Y4MnS7 (Cm) by DFT (r2SCAN) -> absorption length at 30.4 nm (TDDFT) 25.6 nm, absorption length at 58.4 nm (TDDFT) 21.4 nm, R(30.4 nm) from TDDFT 1.23 %, R(58.4 nm) from TDDFT 6.8 %
PuRuB4 (Cmmm) by DFT (r2SCAN) -> absorption length at 30.4 nm (TDDFT) 19.6 nm, absorption length at 58.4 nm (TDDFT) 8.2 nm, R(30.4 nm) from TDDFT 1.9 %, R(58.4 nm) from TDDFT 16.5 %
chalcopyrite MgSiP2 by DFT (r2SCAN) -> absorption length at 30.4 nm (TDDFT) 305.0 nm, absorption length at 58.4 nm (TDDFT) 44.4 nm, R(30.4 nm) from TDDFT 0.12 %, R(58.4 nm) from TDDFT 4.9 %
FeSi-type RuSi by DFT (r2SCAN) -> absorption length at 30.4 nm (TDDFT) 22.7 nm, absorption length at 58.4 nm (TDDFT) 7.7 nm, R(30.4 nm) from TDDFT 0.94 %, R(58.4 nm) from TDDFT 32.4 %
CoC4N2H4Cl2 (Cmmm) by DFT (r2SCAN) -> absorption length at 30.4 nm (TDDFT) 39.1 nm, absorption length at 58.4 nm (TDDFT) 9.8 nm, R(30.4 nm) from TDDFT 0.62 %, R(58.4 nm) from TDDFT 9.02 %
chalcopyrite CdSiAs2 by DFT (r2SCAN) -> absorption length at 30.4 nm (TDDFT) 36.9 nm, absorption length at 58.4 nm (TDDFT) 28.5 nm, R(30.4 nm) from TDDFT 0.15 %, R(58.4 nm) from TDDFT 3.4 %
MnTaO4 (P-1) by DFT (r2SCAN) -> absorption length at 30.4 nm (TDDFT) 12.7 nm, absorption length at 58.4 nm (TDDFT) 7.4 nm, R(30.4 nm) from TDDFT 0.91 %, R(58.4 nm) from TDDFT 10.5 %
Li7Nb8O24 (P1) by DFT (r2SCAN) -> absorption length at 30.4 nm (TDDFT) 12.2 nm, absorption length at 58.4 nm (TDDFT) 8.6 nm, R(30.4 nm) from TDDFT 1.2 %, R(58.4 nm) from TDDFT 7.4 %
FeNi4 (I4/m) by DFT (r2SCAN) -> absorption length at 30.4 nm (TDDFT) 15.5 nm, absorption length at 58.4 nm (TDDFT) 8.0 nm, R(30.4 nm) from TDDFT 1.24 %, R(58.4 nm) from TDDFT 9.6 %
ordered AlAs0.5P0.5 (P-4m2) by DFT (r2SCAN) -> absorption length at 30.4 nm (TDDFT) 176.8 nm, absorption length at 58.4 nm (TDDFT) 67.0 nm, R(30.4 nm) from TDDFT 0.13 %, R(58.4 nm) from TDDFT 4.4 %
Sr2Rh2Al (C2/c) by DFT (r2SCAN) -> absorption length at 30.4 nm (TDDFT) 20.4 nm, absorption length at 58.4 nm (TDDFT) 10.8 nm, R(30.4 nm) from TDDFT 0.96 %, R(58.4 nm) from TDDFT 4.62 %
RaMnS2 (Cmcm) by DFT (r2SCAN) -> absorption length at 30.4 nm (TDDFT) 86.8 nm, absorption length at 58.4 nm (TDDFT) 10.2 nm, R(30.4 nm) from TDDFT 0.23 %, R(58.4 nm) from TDDFT 12.6 %